1. a-La₂Si₂O₇, reaction Si-O + H2 → Si-H + H-O of one molecule with one Si-O bond, at one 1.61 Å bond picked as typical, with the attacked Si bonded to 4 O, and the leaving O to 1 Si and 2 La at angles of 95° and 139° to the bond, in the product: r2SCAN+rVV10 (remark: a learned potential made the glass; other bonds change too; the attacked bond doesn't fully break) distance from the attacked Si to the leaving O 1.85 Å, distance from the attacked Si to the molecule's attacking H 1.53 Å, distance from the molecule's attacking H to the transferred H 3.06 Å, distance from the leaving O to the transferred H 1.00 Å
2. low-density amorphous form of SiO₂, reaction Si-O + H2 → Si-H + H-O of one molecule with one Si-O bond, at one 1.64 Å bond picked for a low product, with the attacked Si bonded to 4 O, and the leaving O to 2 Si at an angle of 134° to the bond, with the molecule beside it, before it reacts: r2SCAN+rVV10 (remark: the glass is a bond-switching model) distance from the attacked Si to the leaving O 1.64 Å, distance from the attacked Si to the molecule's attacking H 3.49 Å, distance from the molecule's attacking H to the transferred H 0.75 Å, distance from the leaving O to the transferred H 3.15 Å